DFT results

* iron monoaluminide [Pm-3m, #221], Hg substitutional on Al, doped with 12.5% mercury: DFT-r2SCAN (remark: doubtful: the cells may be in different spin or electronic states, so their differences needn't come from the stated change) unit-cell edge length a 2.966 Å, average nearest-neighbor distance at the 8-coordinate dopant site 2.678 Å, relative change in mean atomic volume 12.83 %
* InI2 [Pnna], (001) surface, 16.6 Å film: DFT-HSE06 computed E<sub>gap</sub> 2.90 eV
* Ti<sub>3</sub>Sn [Pmmn, #59]: LAK density of states within about 0.4 eV of the Fermi energy 0.991 states/eV per atom
* Ti<sub>6</sub>VMoC<sub>4</sub> [R3m, #160], neutral Ti vacancy (site 1 of 2), 24-site supercell: DFT-PBEsol density of states within about 0.4 eV of the Fermi energy 0.658 states/eV per atom
* Fr2MoCl6 [Fm-3m], neutral Cl vacancy, 36-atom cell: HSE12 total spin magnetic moment of the cell 9 μ_B, largest local magnetic moment (spin contribution) 2.149 μ_B
* chromium sulfide chloride [Pmmn, #59], 2D sheet, 1-layer: PBEsol+SOC electron affinity 5.75 eV
* neodymium dioxide [C2/m, #12], (010) surface, t<sub>film</sub> = 4.0 Å: DFT-PBEsol mean nearest-neighbour distance 1.926 Å, vertical distance between the film's topmost and bottommost nuclei 1.992 Å, shortest interatomic distance 1.470 Å
* Li5HF4 [R-3m], O substituting for F (site 1 of 2), 1 in 16: r2SCAN+D3(BJ) total spin magnetic moment of the cell 1 μ_B, largest local magnetic moment (spin contribution) 0.401 μ_B
* GeSSe, 2D sheet: optB88-vdW (remark: doubtful) ionization potential 4.66 eV
* Ca<sub>2</sub>Ni<sub>3</sub>P<sub>4</sub> [P-4m2, #115], neutral Ni vacancy (site 3 of 3), 36-site supercell: vdW-DF3-opt2 density of states within about 0.4 eV of the Fermi energy 0.490 states/eV per atom
* Hf<sub>4</sub>AlP [I422, #97], (100) surface, t<sub>film</sub> = 13.1 Å: MS1 (remark: doubtful: it includes the strain energy of another functional's geometry) surface energy γ 2.37 J/m2
* WCrB [Pnma, #62], neutral Cr on the W site, 24-atom supercell, elemental reference states: mBEEF (remark: doubtful: it includes the strain energy of another functional's geometry) defect formation enthalpy ΔH<sub>f</sub> 0.83 eV
* ZrCoSi [Pnma], (001) surface, 7.0 Å film: r2SCAN+SOC workfunction 3.37 eV
* aluminum diboride [P6/mmm, #191]: optB86b-vdW density of states within about 0.4 eV of the Fermi energy 0.126 states/eV per atom
* Ga<sub>3</sub>N<sub>2</sub>P [P3m1, #156], (11-20) surface, t<sub>film</sub> = 5.1 Å: DFT-r2SCAN surface energy γ 1.00 J/m2
* barium iron niobate [Fm-3m, #225]: CHGNet 0.3.0 (machine-learned potential) (remark: not the ground state) bulk modulus K 130 GPa